Simulation summary

formula, case, method, remark, result
monoclinic HfO2, "magnesium replacing hafnium adjacent to silicon replacing hafnium (Mg_Hf–Si_Hf), charge -1, spin 1/2, about C1 symmetry, nucleus: O with 1 Si at 1.72 Å and 1 Hf at 2.20 Å, with the most spin", PBEsol on HSE06 geometries, this charge is never the stable one, isotropic ¹⁷O HFCC -45.7 MHz; ¹⁷O anisotropic hfi parameter (A∥ − a)/2 -76.4 MHz; ¹⁷O quadrupole coupling constant 7.29 MHz; ∫(ρ↑ − ρ↓) dV over the atom's Voronoi cell 0.481 electrons
theta-Al2O3, "nitrogen replacing oxygen adjacent to an aluminum vacancy (N_O–V_Al), charge +3, spin 1/2, on the Al site with 4 O at a mean 1.77 Å and the O site with 3 Al at a mean 1.83 Å, about Cs symmetry, nucleus: O with 1 N at 1.34 Å and 3 Al at 2.15 to 2.17 Å, 1.34 Å from the atom with the most spin", HSE06, -, isotropic ¹⁷O HFCC -29.9 MHz; ¹⁷O anisotropic hfi parameter (A∥ − a)/2 -26.1 MHz; ¹⁷O quadrupole coupling constant -14.9 MHz; η 0.15; ∫(ρ↑ − ρ↓) dV over the atom's Voronoi cell 0.126 electrons; integrated s spin density inside the atomic PAW sphere 0.004 electrons